Crystal; Space group; System; Method; Result
Pt2Pd3Zn2; #12; -; DFT-r2SCAN; electronic density of states near the Fermi level (within about 0.2 eV) 0.573 states/eV per atom
Ti3Ru; #225; (110) face, 4.4 Å thick; DFT-PBEsol; "electronic density of states near the Fermi level (within about 0.2 eV) 1.563 states/eV per atom; spin polarisation of the electronic states near the Fermi level 15.07 %; maximum site-projected spin moment 0.733 μ_B"
LaNiSiN; #129; -; r²SCAN+rVV10; electronic density of states near the Fermi level (within about 0.2 eV) 0.464 states/eV per atom
Sc6Sn2N; #225; -; vdW-DF3-opt2; electronic density of states near the Fermi level (within about 0.2 eV) 1.101 states/eV per atom